Calculated properties

* Al1 N1, substitutional Zn impurity at the Al site paired with a substitutional Zn impurity at the Al site, charge 0, spin 1, about Cs symmetry, nucleus: N with 3 Al at 1.85 to 1.89 Å and 1 Zn at 1.97 Å, 3.24 Å from the atom with the most spin, mean of 2 alike: DFT-HSE06 (remark: sensitive to the k-mesh) ¹⁴N HFC principal value Aii (lowest in magnitude) -0.08 MHz, ¹⁴N A-tensor eigenvalue of intermediate magnitude -0.13 MHz, largest-magnitude principal component of the nitrogen-14 hyperfine interaction 4.88 MHz, core polarisation term of the ¹⁴N isotropic HFCC -1.60 MHz